Simulation summary

InZnNS in Pca2₁, #29 / r2SCAN / density ρ: 5.40 g/cm³ / E_compound − E_competing phases: 31 meV atom⁻¹ / cohesive energy: 3.41 eV atom⁻¹
LiC₉ in P6/mmm, #191 / r2SCAN / density ρ: 2.19 g/cm³ / E_compound − E_competing phases: 2 meV atom⁻¹ / cohesive energy: 7.03 eV atom⁻¹ / DOS at E_F: 0.15 per eV per atom
Hf₃PdO₈ in Pnc2, #30 / r2SCAN / density ρ: 9.05 g/cm³ / E_compound − E_competing phases: 55 meV atom⁻¹ / cohesive energy: 6.73 eV atom⁻¹
Hf₂Pa₃ThSi₂N₄ in I4̄m2, #119 / r2SCAN / density ρ: 12.03 g/cm³ / E_compound − E_competing phases: 52 meV atom⁻¹ / cohesive energy: 6.95 eV atom⁻¹ / DOS at E_F: 0.47 per eV per atom
Re₂TaSi in Fm3̄m, #225 / r2SCAN / density ρ: 16.40 g/cm³ / E_compound − E_competing phases: 161 meV atom⁻¹ / cohesive energy: 7.19 eV atom⁻¹ / DOS at E_F: 0.38 per eV per atom
Ta₃B₂C in Cmmm, #65 / r2SCAN / density ρ: 14.02 g/cm³ / E_compound − E_competing phases: 98 meV atom⁻¹ / cohesive energy: 8.03 eV atom⁻¹ / DOS at E_F: 0.47 per eV per atom
Be₄Pt₅Ca₂ in Fmmm, #69 / r2SCAN / density ρ: 10.53 g/cm³ / E_compound − E_competing phases: 17 meV atom⁻¹ / cohesive energy: 5.21 eV atom⁻¹ / DOS at E_F: 0.24 per eV per atom
α-Al2O3 in R-3c / r2SCAN / density ρ: 3.99 g/cm³ / E_compound − E_competing phases: -313 meV atom⁻¹ / cohesive energy: 6.45 eV atom⁻¹ [measured: density 4 g/cm³ (corundum, 298 K), cohesive energy 6.38 eV per atom (rhombohedral, atomization enthalpy at 298 K, thermochemical cycle)]
SnNb₄Hf₂C₂P₃ in P6̄m2, #187 / r2SCAN / density ρ: 8.53 g/cm³ / E_compound − E_competing phases: 15 meV atom⁻¹ / cohesive energy: 6.55 eV atom⁻¹ / DOS at E_F: 0.27 per eV per atom
Ta₇C₃ in P6₃, #173 / r2SCAN / density ρ: 15.05 g/cm³ / E_compound − E_competing phases: 96 meV atom⁻¹ / cohesive energy: 8.39 eV atom⁻¹ / DOS at E_F: 0.31 per eV per atom
ZnBeNi₂ in P4/mmm, #123 / r2SCAN / density ρ: 7.87 g/cm³ / E_compound − E_competing phases: 12 meV atom⁻¹ / cohesive energy: 3.99 eV atom⁻¹ / DOS at E_F: 0.26 per eV per atom
Hf₂BiYO₈ in P1, #1 / r2SCAN / density ρ: 8.63 g/cm³ / E_compound − E_competing phases: 30 meV atom⁻¹ / cohesive energy: 6.46 eV atom⁻¹
Fe₂LaRaO₅ in P4/mmm, #123 / r2SCAN+U / density ρ: 7.33 g/cm³ / E_compound − E_competing phases: 20 meV atom⁻¹ / DOS at E_F: 0.05 per eV per atom
ordered Hf₁.₅Zr₁.₅Os in P4/mmm, #123 / r2SCAN / density ρ: 12.35 g/cm³ / E_compound − E_competing phases: 44 meV atom⁻¹ / cohesive energy: 6.90 eV atom⁻¹ / DOS at E_F: 0.68 per eV per atom
Sn₄PdO₁₀ in Pmn2₁, #31 / r2SCAN / density ρ: 6.98 g/cm³ / cohesive energy: 4.61 eV atom⁻¹
In4ClF3 in R3 / r2SCAN+rVV10 / density ρ: 5.01 g/cm³ / cohesive energy: 3.39 eV atom⁻¹
SnInRh₃ in R3̄m, #166 / r2SCAN / density ρ: 10.15 g/cm³ / E_compound − E_competing phases: 109 meV atom⁻¹ / cohesive energy: 4.72 eV atom⁻¹ / DOS at E_F: 0.78 per eV per atom
Zn₂Sc₆N in R3̄, #148 / r2SCAN / density ρ: 4.05 g/cm³ / E_compound − E_competing phases: 48 meV atom⁻¹ / cohesive energy: 4.21 eV atom⁻¹ / DOS at E_F: 0.74 per eV per atom
CaBi in C2/m / r2SCAN / density ρ: 6.43 g/cm³ / cohesive energy: 3.05 eV atom⁻¹ / DOS at E_F: 0.195 per eV per atom
Hf4Ta2AlC5 in P63/mmc / r2SCAN / density ρ: 12.24 g/cm³ / E_compound − E_competing phases: 9 meV atom⁻¹ / cohesive energy: 7.84 eV atom⁻¹ / DOS at E_F: 0.24 per eV per atom
WTi₂B₂ in Cmmm, #65 / r2SCAN / density ρ: 8.68 g/cm³ / E_compound − E_competing phases: 68 meV atom⁻¹ / cohesive energy: 6.60 eV atom⁻¹ / DOS at E_F: 0.64 per eV per atom
GaNb₂N in P6₃/mmc, #194 / r2SCAN / density ρ: 8.10 g/cm³ / E_compound − E_competing phases: 82 meV atom⁻¹ / cohesive energy: 5.93 eV atom⁻¹ / DOS at E_F: 0.28 per eV per atom
Zr₂Te in P6̄2m, #189 / r2SCAN / density ρ: 7.59 g/cm³ / E_compound − E_competing phases: 110 meV atom⁻¹ / cohesive energy: 5.18 eV atom⁻¹ / DOS at E_F: 0.89 per eV per atom
CaZrO3 in R-3 / r2SCAN / density ρ: 4.36 g/cm³ / E_compound − E_competing phases: 17 meV atom⁻¹ / cohesive energy: 6.84 eV atom⁻¹ [measured: CaZrO3 (perovskite type, Pnma): density 4.621 g/cm³ (X-ray cell volume)]